{"compound": "barium silver palladium fluoride (BaAg2PdF6)", "space_group": "C2/m", "system": "Sr_Ag center, in the growth that favours it most", "method": "r2SCAN with HSE06 band edges", "remark": "further charges may be stable", "formation energy with Fermi level in mid gap [eV]": 1.60}
{"compound": "Ba3As14", "space_group": "P21/c", "system": "Si on As's site, site 4e at 0.34 0.72 0.72, in the growth that favours it most", "method": "r2SCAN+rVV10 with HSE06 band edges", "remark": "further charges may be stable", "formation energy with Fermi level in mid gap [eV]": 0.82}
{"compound": "Ga4AsP3", "space_group": "P-43m", "system": "P_i center, in the growth that favours it most", "method": "r2SCAN with HSE06 band edges", "formation energy with Fermi level in mid gap [eV]": 3.59}
{"compound": "AgMg2InTe4", "space_group": "I-42m", "system": "Fe on Mg's site, in the growth that favours it most", "method": "r2SCAN+rVV10 with HSE06 band edges", "formation energy with Fermi level in mid gap [eV]": 0.42}